{"compound": "HfN(100) [Fm-3m]/Fe(100) [Im-3m] interface", "method": "r2SCAN+rVV10", "W_sep [J/m2]": 2.24, "minimum distance across the interface d_min [Å]": 2.14, "Φ(HfN) − Φ(Fe) [eV]": -1.67}
{"compound": "monolayer MoO3 stacked on monolayer WSeS", "method": "HSE06 with r2SCAN's spin-orbit shift", "remark": "unreliable, as it has next to no gap", "calculated energy gap of WSeS [eV]": 1.90, "calculated energy gap of MoO3 [eV]": 3.04}